First-principles data

| compound | space group | system | functional | remark | result |
|---|---|---|---|---|---|
| Ag₂MnCO₂F₆ | #2 | - | r2SCAN meta-GGA | - | theoretical band gap 2.22 eV |
| PrThCo₂C₂ | #115 | - | r2SCAN meta-GGA | - | density 8.45 g/cm³; states at Fermi level 0.553 per eV per atom |
| Sc₆Ge | #38 | - | r2SCAN meta-GGA | - | energy of formation -0.11 eV/atom |
| Al₂Hf₃N₅ | #156 | - | r2SCAN meta-GGA | the magnetic order is undecided | largest atomic moment 0.06 μB; magnetisation 0.04 T; size of the spin polarisation at Fermi level 24 % |
| Mg₆Co₅Zn | #74 | double counting: fixed, bands: pbesol, kelvin: 600 | PBEsol+DMFT at 600 K with a fixed double counting, paramagnetic | - | paramagnet's gap by DMFT 0.0 eV; mass enhancement by DMFT 1.64; electronic heat capacity coefficient γ by DMFT, per formula unit 48.5 mJ/(mol K²); paramagnet's largest lasting local moment along one axis by DMFT 0.56 μB; largest instantaneous local moment along one axis by DMFT 1.47 μB |
| Ti₂In₂N | #166 | - | r2SCAN meta-GGA | - | energy of formation -0.93 eV/atom |
| SrPt₃Se₄(110) surface | #223 | - | r²SCAN+rVV10 | perhaps lowered by a distortion | surface energy 0.84 J/m2 |
| Mg₃Mn₂O₅ | #139 | - | r²SCAN+U | - | shear modulus 97 GPa; Young's modulus 243 GPa |
| Ti₂Fe₃Al(112̄3) surface | #194 | - | r2SCAN meta-GGA | - | surface energy 2.54 J/m2 |
| PtBe2B2 | Aea2 | (100) surface | r2SCAN meta-GGA | - | work function 4.33 eV |
| LiMnO₂(100) surface | #122 | - | r2SCAN meta-GGA | perhaps lowered by a distortion | surface energy 0.45 J/m2 |
| SnWO₅ | #4 | - | r²SCAN+rVV10 | - | volume 11.9 Å³/atom |
| NiGe₂O₅ | #14 | - | r²SCAN+U | - | net moment 0.00 μB/atom |
| Hf3Fe2Rh3Sn3 | Imm2 | - | r2SCAN meta-GGA | - | bulk modulus 155 GPa |
| CoGaAl | #65 | - | r2SCAN meta-GGA | - | theoretical band gap 0.00 eV |
| CrCoIrPdPtZn₃ | #129 | - | r2SCAN meta-GGA | - | density 12.30 g/cm³; energy above competing phases 81 meV/atom; cohesive energy 4.01 eV/atom; states at Fermi level 0.46 per eV per atom |
| Ti₂GaB₂ | #187 | - | r2SCAN meta-GGA | - | shear modulus 138.8 GPa; Young's modulus 327 GPa |
| BaB₄O₇ | #31 | - | r2SCAN meta-GGA | - | shear modulus 129 GPa; Young's modulus 308 GPa |
| Sr₃MgGeP₄ | #111 | - | r2SCAN meta-GGA | - | volume 31.3 Å³/atom |
| TlBaF₅ | #62 | - | r²SCAN+rVV10 | - | bulk modulus 62 GPa |
| BaMn₂P₂ | #139 | - | r²SCAN+rVV10 | - | theoretical band gap 0.40 eV |
| BaCu₃PSe₅ | #11 | - | r2SCAN meta-GGA | - | volume 25.9 Å³/atom |
| ErH₂(BH₄) | #59 | - | r²SCAN+rVV10 | - | density 4.59 g/cm³; energy above competing phases 37 meV/atom |
| Lu₂Fe₉Ga(202̄3) surface | #187 | - | r2SCAN meta-GGA | - | surface energy 2.01 J/m2 |